DFT results

Q: What does PBE+D3(BJ) give for α-disodium disulfide (+2.4% biaxial (0001) strain at constant perpendicular cell length)?
A: The electron effective mass is 0.39 electron masses.

Task: estimate the PBEsol result for La2ScAlO6 (P4/mmm, tetragonal).
Answer: electron effective mass 0.56 electron masses

Q: What does PBE give for Al4P3As (R3m) (-1% uniaxial strain along [1-100]) (remark: doubtful)?
A: The electron effective mass is 0.33 electron masses.

Q: What does MS2 give for ordered Ga0.5Al0.5P (P3m1, trigonal)?
A: The electron effective mass is 0.36 electron masses.

Q: What does r2SCAN give for Na2LiS3 (Amm2, orthorhombic)?
A: The electron effective mass is 0.34 electron masses.

Task: estimate the vdW-DF result for cubic perovskite calcium metastannate.
Answer: electron effective mass 0.15 electron masses

Q: What does PBEsol give for ordered Sn0.5Si0.5O2 (C222_1, orthorhombic)?
A: The electron effective mass is 0.57 electron masses.

Task: estimate the r2SCAN result for anatase titanium(IV) oxide.
Answer: electron effective mass 0.62 electron masses
Measurements on TiO2 (I41/amd) find an electron mass of 1 m_e (anatase, approximate).

Q: What does PBEsol give for Rb2AgInCl6 double perovskite (Fm-3m) (-0.5% biaxial strain in the (001) plane)?
A: The electron effective mass is 0.26 electron masses.

Q: What does GLLB-SC give for ZrGe3O8 (C222, orthorhombic)?
A: The electron effective mass is 0.42 electron masses.

Task: estimate the r2SCAN result for In2GaAlSb4 (Cm, monoclinic).
Answer: electron effective mass 0.03 electron masses

Task: estimate the r2SCAN result for NaLiAg2In4S8 (C2, monoclinic) ((001)-plane biaxial strain: +4.5%).
Answer: electron effective mass 0.21 electron masses

Task: estimate the PW91 result for InGa2N3 (P3m1, trigonal) (remark: doubtful: the differences between the cells may be largely numerical noise or rounding).
Answer: electron effective mass 0.09 electron masses

Q: What does LDA give for a sheet of Bi2Te2Se (ε_biax = -0.75% in plane)?
A: The electron effective mass is 0.09 electron masses.

Task: estimate the revPBE result for Ga2AlAs3 (Imm2) (-1% biaxial strain in the (001) plane).
Answer: electron effective mass 0.07 electron masses

Q: What does LDA give for PbCd3Se4 (Cm, monoclinic) (remark: doubtful: the k-points may have missed a band edge, or a crossing of bands)?
A: The electron effective mass is 0.31 electron masses.

Task: estimate the PBEsol result for pyrite-type MgTe2 (Pa-3) (-1.5% biaxial strain in the (111) plane).
Answer: electron effective mass 0.38 electron masses

Q: What does LDA give for Pb3MgSnS5 (I4mm) (+3% biaxial strain in the (100) plane, other dimensions held) (remark: doubtful: the gap is so narrow that the bands may be inverted)?
A: The electron effective mass is 0.24 electron masses.

Q: What does PBEsol give for ordered Mg0.25Zn0.75Te (P6_3mc, hexagonal)?
A: The electron effective mass is 0.11 electron masses.

Q: What does LDA give for RbLaF4 (R-3m, rhombohedral) (+1.6% biaxial (0001) strain at constant perpendicular cell length) (remark: doubtful)?
A: The electron effective mass is 0.53 electron masses.

Q: What does PBE+D3(BJ)+SOC give for a sheet of InS (indium(II) sulfide) (uniaxial ε = -2.4% along the shortest lattice translation)?
A: The electron effective mass is 0.26 electron masses.

Task: estimate the PBE result for MgGeN2 (magnesium germanium nitride) (P2_1/c, monoclinic) ((010)-plane biaxial strain: -2%).
Answer: electron effective mass 0.24 electron masses

Q: What does LDA give for CsMgI3 (P63/mmc)?
A: The electron effective mass is 0.56 electron masses.

Task: estimate the PBE result for CdZnSn2O6 (R3, rhombohedral).
Answer: electron effective mass 0.14 electron masses